* amorphous phosphosilicate with a 1:8 phosphorus-to-silicon atom ratio (represented by Si₃₂P₄O₇₄), reaction P=O + H2O → P(OH)-OH of one molecule with one P=O bond, mean over 3 typical bonds: r2SCAN+rVV10 (remark: barely checked against measurements; the glass is a bond-switching model; probably about 0.2 eV too low, to judge by coupled cluster on molecules) transition-state energy (relative to the free gas and the empty glass) 1.04 eV, activation barrier (from the molecule's lowest state beside the bond) 1.60 eV
* amorphous SiO2 with 4.1 OH per nm², reaction Ru(tmm)(CO)3 → Ru(tmm)(CO)2* + CO (Ru(tmm)(CO)3 = tricarbonyl(trimethylenemethane)ruthenium) at a full inhibitor layer of (dimethylamino)trimethylsilane (bound by SiMe3(NMe2) + H* → SiC3H9* + C2H7N; 2.8 per nm²), less one molecule per cell,, 1.45 nm² cell: ωB97M-V//r2SCAN+rVV10 (remark: not checked against measurements; one patch of a glass that a learned potential made; the slab has a lower form) transition-state energy (relative to the separated reactants) 1.06 eV, activation barrier (from the adsorbed state) 1.77 eV, shift of the transition-state energy by the inhibitor (inhibited less uninhibited surface, each at its best site) 0.22 eV, reaction energy (from the separated reactants to the adsorbed products) 0.50 eV, reaction energy (from the separated reactants to the separated products) 0.74 eV
* pristine (100) surface of TiN, reaction [C2H3O2]* + Ru(tmm)(CO)3 → [C2H3O2]Ru(tmm)(CO)2* + CO (Ru(tmm)(CO)3 = tricarbonyl(trimethylenemethane)ruthenium) at a full inhibitor layer of acetic acid (bound by AcOH → C2H3O2* + ½ H2; 5.6 per nm²), less one molecule per cell,, 1.78 nm² cell: r2SCAN+rVV10 (remark: not checked against measurements; from a constrained structure, not a true saddle; other bonds change too; the true top may be higher) transition-state energy (relative to the separated reactants) 0.84 eV, activation barrier (from the adsorbed state) 1.91 eV
* Ru(0001) (clean surface), reaction RuO4 → RuO3* + O* at a full inhibitor layer of thiophene (bound by thiophene → C4H4S*; 2.5 per nm²), 1.57 nm² cell: rev-vdW-DF2//r2SCAN+rVV10 (remark: not checked against measurements; an unconfirmed saddle) transition-state energy (relative to the separated reactants) -2.10 eV, activation barrier (from the adsorbed state) 0.47 eV, shift of the transition-state energy by the inhibitor (inhibited less uninhibited surface, each at its best site) 2.44 eV